DFT results

crystal & symmetry & theory & electron-phonon coupling constant λ & electronic mean free path ℓ at 300 K [nm] \\
\hline
CoCuAl₂ & Fm3̄m, #225 & r²SCAN & 0.353 & 10.81 \\